{"formula": "freestanding (110)-oriented HfO2 thin film 8 cation layers thick, cut from the ferroelectric orthorhombic Pca2_1 phase", "case": "polar axis along c, 1 NH3 adsorbed on each surface per 36 Å² cell", "xc": "r²SCAN+rVV10", "remark": "not checked against measurements", "interlayer separation Δz between cation planes 1 and 2 (plane 1 at the surface, two-face average) [Å]": 1.443, "interlayer separation Δz between cation planes 2 and 3 (plane 1 at the surface, two-face average) [Å]": 2.119, "interlayer separation Δz between cation planes 3 and 4 (plane 1 at the surface, two-face average) [Å]": 1.536, "interlayer separation Δz between cation planes 4 and 5 (plane 1 at the surface, two-face average) [Å]": 2.071}
{"formula": "a free-standing (101) film of 8 cation layers cut from polar orthorhombic (Pca21) ZrO2", "case": "polar axis c, with 2 H2O taken up on each face per 37 Å² cell", "xc": "r²SCAN+rVV10", "remark": "not checked against measurements; it may have no barrier to the lower form; only metastable", "distance between cation planes 1 and 2, counting from the positively polarised side [Å]": 1.557, "distance between cation planes 2 and 3, counting from the positively polarised side [Å]": 1.926, "distance between cation planes 3 and 4, counting from the positively polarised side [Å]": 1.815, "distance between cation planes 4 and 5, counting from the positively polarised side [Å]": 1.860, "distance between cation planes 5 and 6, counting from the positively polarised side [Å]": 1.842, "distance between cation planes 6 and 7, counting from the positively polarised side [Å]": 1.900}
{"formula": "freestanding Hf0.5Zr0.5O2 membrane with (100) faces and 8 cation layers, derived from the tetragonal P42/nmc polymorph", "case": "indexing cell: 3.6 × 3.6 × 5.2 Å, cation order: alternating Hf/Zr planes, H2O coverage: 5 per 37 Å² cell on each face", "xc": "r²SCAN+rVV10", "remark": "not checked against measurements; some molecules are loosely bound and turn easily; sensitive to the arrangement of H", "interlayer spacing between cation layers 1 and 2 (numbered from the surface with the higher vacuum level) [Å]": 1.619, "interlayer spacing between cation layers 2 and 3 (numbered from the surface with the higher vacuum level) [Å]": 1.900, "interlayer spacing between cation layers 3 and 4 (numbered from the surface with the higher vacuum level) [Å]": 1.710, "interlayer spacing between cation layers 4 and 5 (numbered from the surface with the higher vacuum level) [Å]": 1.875, "interlayer spacing between cation layers 5 and 6 (numbered from the surface with the higher vacuum level) [Å]": 1.681, "interlayer spacing between cation layers 6 and 7 (numbered from the surface with the higher vacuum level) [Å]": 2.008}